First-principles data

Within rSCAN, AlSe (space group Fm-3m) is found to have a density of states within about 0.4 eV of the Fermi level of 0.389 states/eV per atom.
Within PBEsol, CaIrPtSiGe (space group P2_1/m, monoclinic) (2/2 superlattice) is found to have a density of states within about 0.4 eV of the Fermi level of 0.360 states/eV per atom.
ZrTaSiGe3 (space group Pmm2, orthorhombic) (1/1 superlattice) was studied in r2SCAN, where its density of states within about 0.4 eV of the Fermi level equals 0.456 states/eV per atom.
Sn4S5Se2Te (space group P3m1, trigonal) was studied in vdW-DF-cx, where its density of states within about 0.4 eV of the Fermi level equals 0.157 states/eV per atom.
Within HSE06, β-Sn (space group I41/amd) is found to have a density of states within about 0.4 eV of the Fermi level of 0.414 states/eV per atom.
NbCrN (space group P4/nmm) was studied in TPSS, where its density of states within about 0.4 eV of the Fermi level equals 0.383 states/eV per atom.
PtAg5 (space group P4/mmm, tetragonal) was studied in rSCAN, where its density of states within about 0.4 eV of the Fermi level equals 0.330 states/eV per atom.
Within HSE06, UCuSn (space group P6_3/mmc, hexagonal) is found to have a density of states within about 0.4 eV of the Fermi level of 0.502 states/eV per atom, a spin polarisation near the Fermi level of 13.46 % and a largest spin moment on one atom of 2.403 μB.